| Compound | Space group | Theory | Formation energy [eV/atom] |
|---|---|---|---|
| Mo9Ge | P2/m, monoclinic | DFT (r2SCAN) | -0.01 |